a-InGaZnO4 cooled at a rate of 270 × 10¹² K/s, O atom (neighbours Ga at 1.88 Å (which has 4 O), Ga at 1.97 Å (5 O), In at 2.24 Å (5 O), In at 2.55 Å (6 O)), defect-free, quenched sample 3, 1 eV broadening, energy scale calibrated to ZnO's measured peak by r2SCAN with half a core hole (remark: not checked against measurements; a learned potential made the glass) => peak cross-section of the O K-edge absorption (1st of 2 peaks) 1.19 Mb, peak cross-section of the O K-edge absorption (2nd of 2 peaks) 0.45 Mb